Calculated properties

According to r2SCAN+U, tetragonal BiNiO6Ta (space group P4_2nm) (temperature: 300 K) has a lattice thermal conductivity (a) of 8.4 W/(m K), a lattice thermal conductivity (b) of 8.4 W/(m K) and a lattice thermal conductivity (c) of 7.5 W/(m K). According to DFT-r2SCAN, tetragonal AlPt2SbTi2 (space group I-42d) (temperature: 300 K) has a lattice thermal conductivity (a) of 16 W/(m K), a lattice thermal conductivity (b) of 16 W/(m K) and a lattice thermal conductivity (c) of 15 W/(m K).